{"compound": "Cu", "space_group": "Fm-3m", "system": "cleavage through a sheet of Bi on Cu sites in the (111) plane, 18.09 Bi per nm² or 1 per primitive cell of the plane, neutral cell, cut between atomic planes 2.06 Å apart", "method": "r²SCAN+rVV10 on r²SCAN geometries", "remark": "the same calculation in r2SCAN missed its lab check; the guests by themselves already part the crystal", "change in relaxed work of separation per Bi atom (bulk-to-surface segregation energy, negative if embrittling) [eV]": -0.77, "relaxed (W_sep − W_sep,pure)/W_sep,pure [%]": -59.9}